Calculated properties

Calculations on substitutional Be on the Ga site at the Ga-core 30° Shockley partial in gallium antimonide (F4̄3m) (Burgers vector 1/6⟨112⟩, line along ⟨110⟩, glide plane (111), core structure: glide set, with its core atoms paired along the line, one defect per 17.3 Å of line) with r2SCAN yield a shortest bond length of Be at the dislocation core in the -1 charge state of 2.45 Å, a Löwdin Q(Be), core site, charge state -1 of 1.30 e, a lowest-energy site to core center distance (q = -1) of 4.1 Å and an excess Voronoi volume of its most stable site in the clean dislocation core, for charge state -1 of -0.8 %. With PBEsol ΔSCF on r2SCAN+rVV10 geometries, we obtain for a C atom (in C3H9OSi; bonded to 3 H and Si; C-Si 1.88 Å) of reacted SiMe3(OH) (split into C3H9OSi (on Hf) and H (on O)) on HfO₂(1̄11) (monoclinic, clean surface) (areal coverage of 0.76 per square nanometer) (remark: not checked against measurements; other products may be lower) a core-level C 1s binding-energy shift (relative to C bonded to 3 H and Si in gaseous SiMe3(OH)) of -0.87 eV. With HSE06 on r2SCAN geometries, we obtain for an O atom (bonded to 2 In and 2 Zn; 3.16 Å from the defect) at interstitial H (charge -1; as H on metal; nearest metals Zn at 1.6 Å, In at 1.8 Å, Zn at 2.3 Å, Zn at 3.3 Å and In at 3.4 Å) in amorphous In-Zn oxide (In:Zn = 1:2) (remark: such values missed their lab check; a learned potential made the glass; usually not the lowest form at this charge) an oxygen-17 quadrupolar coupling C_Q of -0.99 MHz. Calculations on the dissociation of adsorbed RhCl(PF₃)₂ into adsorbed Rh(PF₃)₂ and Cl on Zn-precovered Rh(111) (15.9 Zn atoms per nm²) (simulation cell of 1.57 nm² in the surface plane) with harmonic transition-state theory on optB88-vdW//rev-vdW-DF2 (remark: the same calculation in rev-vdW-DF2 missed its lab check on clean surfaces' barriers; it may split as it lands; may be too fast, as any rise to the separated fragments isn't counted) yield a log10(kf/s⁻¹) at 200 °C of 11.6, a log10(kf/s⁻¹) at 300 °C of 11.8 and a log10(kf/s⁻¹) at 400 °C of 11.9. With r2SCAN + T-matrix and Boltzmann transport, we obtain for a lead-on-carbon substitution in zinc-blende silicon carbide (q = +3, S = 3/2, without phonon–carrier scattering, n_def = 1×10²⁰ cm⁻³) (remark: this method missed its lab check on dopants that give free carriers; leaves out scattering by the defect's spin or reorientation) a LTC at 300 K with the defect modelled solely by its mass difference ΔM of 162 W m-1 K-1. With r2SCAN+rVV10//rev-vdW-DF2, we obtain for CH₃CH₂I on the DMBD-covered Ru(0001) surface (1.3 DMBD nm⁻²) (1.59 nm² cell, dmbd: 2,3-dimethylbutadiene) (remark: the same calculation in rev-vdW-DF2 missed its lab check on clean surfaces; the clean surface's cell may differ in width) a shift in adsorption energy vs. the clean surface (positive if weaker) of 0.18 eV. Calculations on a C atom (in C2H5OZn; bonded to 3 H and C) of the adsorbed product of the step O-ZnEt* + H2O2 → O-Zn(OEt)* + H2O (earlier: ZnEt2 binds at O-H and loses Et as C2H6) on hydroxylated w-ZnO(0001) with a bridging OH coverage of 5.6 nm⁻² (areal coverage of 0.92 per square nanometer) with r2SCAN ΔSCF on r2SCAN+rVV10 geometries (remark: its lab check passed, but had no case like this; the slab has an unscreened polarization field; the slab's own field lowers the top's lines by roughly 0.2 eV against the substrate's; the product may have lower forms) yield a C 1s binding energy (referenced to the vacuum level of the adsorbate-free surface, calibrated to one measured line) of 288.21 eV. With optB86b-vdW on r2SCAN geometries, we obtain for vacancy-assisted potassium migration in nickel monoaluminide (Pm3̄m) (substituting for Ni, as a complex with a vacant Ni site) (remark: the same calculation in r2SCAN missed its lab check; may not be converged with the cell's size; an upper bound) a Q at fixed vacancy concentration of 2.31 eV. With r2SCAN+rVV10//rev-vdW-DF2, we obtain for CHCHCHCH(ads) → CHCHCH(ads) + CH(ads) on Ni₂Al₃(101̄1) with Al termination (remark: the same calculation in rev-vdW-DF2 missed its lab check) a barrier height from the adsorbed reactant to the transition state of 0.87 eV. Calculations on the abstraction Ga(C₂H₅)₃(g) + O(g) → Ga(CH₃CH)(C₂H₅)₂(g) + OH(g) with ωB97X-D3(BJ) yield an entropy of reaction at 298 K and 1 bar of 33.3 J/(mol K) and a zero-point energy correction to the reaction enthalpy of -11.4 kJ/mol. Calculations on a complex of a lanthanum-on-aluminum substitution and the oxygen self-interstitial in alpha-aluminium oxide (charge +1, spin 1/2, about C1 symmetry, nucleus: O with 3 Al at 1.84 to 1.95 Å and 1 La at 2.52 Å, 3.34 Å from the atom with the most spin) with HSE06 yield a smallest-magnitude principal value of the ¹⁷O hyperfine tensor of -4.98 MHz, a ¹⁷O principal hyperfine coupling constant (middle by magnitude) of -5.07 MHz, a ¹⁷O HFC principal value Aii (greatest in magnitude) of -31.7 MHz and a core-polarization contribution to the ¹⁷O isotropic hyperfine coupling constant of 7.18 MHz. Calculations on an antiparallel bilayer of CdI2-type ZnBr2 on SnS2 sliding from AbC AcB to AbC BaC stacking (stacking sequence read from the bottom up, capital letters denote anions, lattice-matched by strain) with HSE06-D3(BJ) on r2SCAN+rVV10 geometries (remark: not checked against measurements) yield a change in the electrostatic potential step (top vacuum minus bottom vacuum) of -6.5 mV and a switchable 2D polarisation (half the magnitude of the change in vertical dipole per unit area) of 0.029 pC/m. With LDA, we obtain for polar orthorhombic Hf₀.₅Zr₀.₅O₂ (space group Pca2_1) with 3.12% of the cations replaced by Ca and 3.12% by W (cell relaxed to zero stress, single Hf₁₅Zr₁₅CaWO₆₄ SQS, all units switched together through Pbcm, oxygen penetrating the cation planes) (remark: not checked against measurements) a polarization switching barrier of 144.4 meV per formula unit, an energy difference between the reversed and initial states at fixed dopant positions of 1.0 meV per formula unit and a ½ΔP on switching, c-axis component of 67.1 μC cm⁻². With LAK ΔSCF on r2SCAN geometries, we obtain for an In atom (with a share of the trapped electrons; neighbours O at 2.08, 2.26 and 2.45 Å; H at 2.03 Å; nearest metal Ga at 2.71 Å; 1.5 Å from the defect) at an O vacancy with one H 2.7 Å away (charge -1; as H on metal; the missing O was bonded to 2 In and 1 Ga; the metals nearest to the vacant site are In at 1.5 Å, Ga at 1.7 Å, In at 2.9 Å, Zn at 3.2 Å and In at 3.3 Å) in amorphous InGaZnO_x (In/Ga/Zn molar ratio 3/1/1) (remark: not checked against measurements; a learned potential made the glass; metals trap two of the electrons, and in HSE06 such forms are almost never as stable as charge +1; includes a lasting rearrangement of the glass; without the cell's charged background, about 0.2 eV higher per unit of positive charge) a ΔEB(In 3d) with respect to the pristine-film In average of -0.10 eV. Calculations on Cr impurity in ruthenium aluminide (Pm3̄m) (chemical potentials bounded by the elemental phases or spontaneous vacancy formation, competing compounds not considered) with r2SCAN (remark: this method missed its lab check; this route is in doubt) yield an equilibrium activation energy Q for diffusion via Ru vacancies in the Ru-rich limit, measured from its lowest-energy site of 4.59 eV, an equilibrium activation energy for diffusion by the Al vacancy mechanism, relative to its most stable site (Ru-rich limit) of 6.00 eV, an equilibrium activation energy for diffusion by the Ru vacancy mechanism, relative to its most stable site (Al-rich limit) of 2.46 eV and an equilibrium activation energy Q for diffusion via Al vacancies in the Al-rich limit, measured from its lowest-energy site of 9.56 eV. With LDA, we obtain for polar orthorhombic (Pca21) ZrO2 with C on 3.12% of the anion sites and compensating vacancies on 3.12% of the O sites (stress-free, Zr32C2O60 cell, single domain, axis 1 the long one and 3 along the polarization as counted from fluorite) (remark: not checked against measurements) an e33 of -0.88 C m⁻², an e31 of 0.00 C m⁻², an e32 of -1.07 C m⁻², an e15 of 0.08 C m⁻² and an e24 of 1.05 C m⁻².